Formula	Symmetry	System	Functional	Result
Cs5H4Br	C2/m	-	r²SCAN	lattice constant a 15.45 Å; lattice constant b 4.659 Å; lattice constant c 11.52 Å
orthorhombic InZn3	Cmcm	-	LDA	density of states within about 0.2 eV of the Fermi level 0.306 states/eV per atom
rhombohedral Ca2Mg9Sr	R-3m	neutral Mg-site vacancy (V_Mg) (site 3 of 3), supercell size: 48 atoms	SG4	density of states within about 0.4 eV of the Fermi level 0.632 states/eV per atom
diindium pentatelluride(II)	-	nanosheet, thickness of 2 layers	vdW-DF-cx	electron effective mass 0.24 electron masses